When hexagonal molybdenum technetium carbide (Mo2Tc2C3) [P-6m2, #187] (face: (0 0 1), rich: C) is calculated with r2SCAN meta-GGA, the γ_(001) (most stable termination, C-rich limit) is 3.24 J m-2 and the WF of the (001) termination with the lowest surface energy at the C-rich chemical potential limit is 4.35 eV.